First-principles data

We ran DFT-r2SCAN on Ba2BN2I [R-3m] and found that its softest optical mode frequency at q = 0 (negative if unstable) is 37.35 1/cm, its average lattice thermal conductivity at 300 K is 2.795 W m⁻¹ K⁻¹, its basal-plane (⊥ c) lattice thermal conductivity at T = 300 K is 3.441 W m⁻¹ K⁻¹, its c-axis phonon thermal conductivity κph at T = 300 K is 1.505 W m⁻¹ K⁻¹ and its average κL at 300 K (isotopically pure) is 2.802 W m⁻¹ K⁻¹.

When SrO2 [Cmcm] ([100] axis strained uniaxially by -2%) is calculated with DFT-r2SCAN, the softest optical mode frequency at q = 0 (negative if unstable) is 85.15 1/cm, the relative permittivity εr (electronic contribution, averaged over directions) is 2.672 and the directionally averaged long-wavelength refractive index is 1.635.

We ran DFT-r2SCAN on HgGeF6 [R-3] and found that its softest optical mode frequency at q = 0 (negative if unstable) is 100.5 1/cm, its relative permittivity εr (electronic contribution, averaged over directions) is 2.480 and its directionally averaged long-wavelength refractive index is 1.575.

We ran MACE-MPA-0+D3(BJ) (machine-learned potential) on Sn2TiS2Se4 [P-3m1] ((0001) in-plane biaxial strain of +1.5%) and found that its softest optical mode frequency at q = 0 (negative if unstable) is 17.77 1/cm.

We ran r²SCAN+D3(BJ) on beta-GaS ([11-20] axis strained uniaxially by +1%) and found that its softest optical mode frequency at q = 0 (negative if unstable) is 21.70 1/cm.

We ran PBE0+SOC on RbBaF3 [R3c] and found that its softest optical mode frequency at q = 0 (negative if unstable) is 70.92 1/cm.

We ran PET-OMat-S (machine-learned potential) on NiPdZn2As2 [P-4m2] ([100] axis strained uniaxially by -0.75%) and found that its softest optical mode frequency at q = 0 (negative if unstable) is 63.10 1/cm.

When In3Ga2As4Sb [R3m] is calculated with DFT-PBEsol, the softest optical mode frequency at q = 0 (negative if unstable) is 27.33 1/cm, the average lattice thermal conductivity at 300 K is 6.504 W m⁻¹ K⁻¹, the basal-plane (⊥ c) lattice thermal conductivity at T = 300 K is 7.612 W m⁻¹ K⁻¹ and the average κL at 300 K (isotopically pure) is 6.532 W m⁻¹ K⁻¹.

When CaZnP [C2/m] (+1% uniaxial strain along [010]) is calculated with DFT-r2SCAN, the softest optical mode frequency at q = 0 (negative if unstable) is 121.0 1/cm.

When Sc2SnTe [R3m] is calculated with DFT-HSE06, the softest optical mode frequency at q = 0 (negative if unstable) is 96.89 1/cm.

When CoTe5 [P2/m] (at p = 1 GPa) is calculated with DFT (LDA), the softest optical mode frequency at q = 0 (negative if unstable) is -59.67 1/cm.

We ran DFT-r2SCAN on HgCd3O4 [Pmmm] ([010] axis strained uniaxially by +3%) and found that its softest optical mode frequency at q = 0 (negative if unstable) is 74.17 1/cm.

We ran DFT-PBEsol on MnCo [Pmma] (+0.5% biaxial strain in the (001) plane) and found that its softest optical mode frequency at q = 0 (negative if unstable) is 158.1 1/cm.

When TaW5 [Cmmm] (at 3 GPa) is calculated with CHGNet 0.3.0 (machine-learned potential), the softest optical mode frequency at q = 0 (negative if unstable) is 59.55 1/cm.

We ran DFT-PBEsol on Rb2NaInCl4 [P2/m] (on the lattice of Rb2NaInBr4) and found that its softest optical mode frequency at q = 0 (negative if unstable) is -44.04 1/cm, its relative permittivity εr (electronic contribution, averaged over directions) is 2.784 and its directionally averaged long-wavelength refractive index is 1.669.

We ran DFT-PBEsol on Cd2Sn2S3Se [R3m] (fixed Pb2Sn2S3Se cell) and found that its softest optical mode frequency at q = 0 (negative if unstable) is -42.79 1/cm.